Simulation summary

We ran r2SCAN meta-GGA on trigonal RbLiZrF₆ [P312] (remark: doubtful) and found that its harmonic average of the effective mass of holes over crystal directions is 6.166 mₑ.
When InGa2P2As [I-4m2] is calculated with optB88-vdW, the harmonic average of the effective mass of holes over crystal directions is 0.086 mₑ.
We ran HISS on orthorhombic Pb₄SSe₂Te [Cmmm] (remark: doubtful) and found that its harmonic average of the effective mass of holes over crystal directions is 0.125 mₑ.
We ran r2SCAN meta-GGA on In4AlN5 [Imm2] (remark: doubtful) and found that its harmonic average of the effective mass of holes over crystal directions is 0.828 mₑ.
We ran DFT (PBEsol) on rhombohedral MgIn₂TiO₆ [R3] and found that its harmonic average of the effective mass of holes over crystal directions is 2.303 mₑ, its Hill shear modulus is 70.70 GPa, its Hill Young's modulus EH is 184.3 GPa, its single-crystal elastic constant C11 is 287.3 GPa and its single-crystal elastic constant C12 is 136.7 GPa.
When monoclinic AgSbO₂ [C2/c] is calculated with DFT (PBEsol), the harmonic average of the effective mass of holes over crystal directions is 1.123 mₑ.
We ran DFT (PBEsol) on tetragonal BSi₂P [I4̄2d] (remark: doubtful: the gap is so narrow that the bands may be inverted) and found that its harmonic average of the effective mass of holes over crystal directions is 0.293 mₑ.
When Al4AsSb3 [Amm2] is calculated with DFT (PBEsol), the harmonic average of the effective mass of holes over crystal directions is 0.198 mₑ, the Hill shear modulus is 30.92 GPa, the Hill Young's modulus EH is 78.58 GPa, the Poisson's ratio from the Hill-averaged bulk and shear moduli is 0.271 and the Vickers hardness HV from an empirical formula is 4.669 GPa.
We ran DFT-LDA on CsNa2I3 [P-3m1] and found that its harmonic average of the effective mass of holes over crystal directions is 0.720 mₑ, its Hill shear modulus is 8.73 GPa, its Hill Young's modulus EH is 22.90 GPa, its single-crystal elastic constant C11 is 28.32 GPa and its single-crystal elastic constant C12 is 12.10 GPa.
We ran DFT-LDA on monoclinic Ca₂BiNbO₆ [C2/m] and found that its harmonic average of the effective mass of holes over crystal directions is 0.550 mₑ.
We ran r2SCAN meta-GGA on monoclinic Cu₂ZnGeSeS₂Te [Cm] (remark: doubtful: the gap is so narrow that the bands may be inverted) and found that its harmonic average of the effective mass of holes over crystal directions is 0.192 mₑ.
We ran rVV10 on monoclinic Pb₂HgO₂I₂ [C2/m] (remark: doubtful) and found that its harmonic average of the effective mass of holes over crystal directions is 0.833 mₑ.
We ran LMBJ on trigonal Ba₂CaTe₃ [P3̄m1] and found that its harmonic average of the effective mass of holes over crystal directions is 0.506 mₑ.
When cubic NaLiAgAs [F4̄3m] is calculated with TASK, the harmonic average of the effective mass of holes over crystal directions is 0.143 mₑ.
We ran r2SCAN+D3(BJ)-ATM on La2SeSO6Cl2 [Pm] (remark: doubtful) and found that its harmonic average of the effective mass of holes over crystal directions is 7.082 mₑ.
We ran vdW-DF on monoclinic SrPdO₃ [C2/m] and found that its harmonic average of the effective mass of holes over crystal directions is 2.501 mₑ.
When trigonal InGeTe₃ [P3̄1m] is calculated with mTASK, the harmonic average of the effective mass of holes over crystal directions is 0.704 mₑ.
We ran r2SCAN meta-GGA on Rb2MgGeO4 [I-4] and found that its harmonic average of the effective mass of holes over crystal directions is 2.493 mₑ and its maximum zone-centre phonon frequency ω_max of the modelled cell is 809.3 1/cm.
We ran DFT (PBEsol) on rhombohedral SnZrBr₆ [R3̄] and found that its harmonic average of the effective mass of holes over crystal directions is 1.080 mₑ, its Hill shear modulus is 10.67 GPa, its Hill Young's modulus EH is 26.69 GPa, its single-crystal elastic constant C11 is 30.47 GPa and its single-crystal elastic constant C12 is 7.51 GPa.
When trigonal Al₂BPAs₂ [P3m1] is calculated with DFT-LDA, the harmonic average of the effective mass of holes over crystal directions is 0.239 mₑ.
When triclinic MgAs₄O₈ [P1̄] is calculated with r2SCAN+D3(BJ)-ATM (remark: doubtful), the harmonic average of the effective mass of holes over crystal directions is 1.526 mₑ.
When trigonal Cd₃Zn₃Se₅Te [P3m1] is calculated with r2SCAN meta-GGA, the harmonic average of the effective mass of holes over crystal directions is 0.313 mₑ.
When orthorhombic BaSr₂S₃ [Immm] is calculated with r2SCAN meta-GGA, the harmonic average of the effective mass of holes over crystal directions is 0.589 mₑ.
We ran MS2 on cubic NbRuAs [F4̄3m] and found that its harmonic average of the effective mass of holes over crystal directions is 0.619 mₑ.